compound; symmetry; system; functional; result
Y5S6; C2/m; +1.12% shear strain between [010] and [001]; AM05; density of states within about 0.4 eV of the Fermi level 0.355 states/eV per atom
La2Ir3NiP4; P-4m2; -; SCAN+rVV10; density of states within about 0.2 eV of the Fermi level 0.558 states/eV per atom
La2BiAs; P4/mmm, No. 123; -; r2SCAN-L; energy of formation -1.4 eV/atom
Cs2NiF4; I4/mmm, No. 139; -; HSE06; bulk modulus 30 GPa